First-principles data

crystal; symmetry; functional; result
Ga3AlN4; Pm; DFT (PBEsol); electron band mass 0.21 m0
rhombohedral Hf1 N1 Si1 Ti1; R3m; PET-MAD-S 1.6 (machine-learned potential); "isotropic shear modulus μ (Hill approximation) 92.37 GPa; Young's modulus E in the Hill approximation 233.2 GPa; C11 266.6 GPa; C12 84.19 GPa; C13 113.6 GPa; C33 332.4 GPa"